First-principles data

freestanding HfO$_2$ membrane with (112) faces and 8 cation layers, derived from the tetragonal P42/nmc polymorph, Miller indices based on a 3.6 × 3.6 × 5.2 Å unit cell, each surface carrying 3 extra O in peroxide form per 36 Å² cell / r²SCAN+rVV10 (remark: not checked against measurements; it may have no barrier to the lower form; only metastable) / surface stress along the cell's 5.04 Å edge (positive if tensile) -1.60 N/m / surface stress perpendicular to the cell's 5.04 Å edge (positive if tensile) 3.25 N/m / magnitude of the shear surface stress along the cell's 5.04 Å edge 0.24 N/m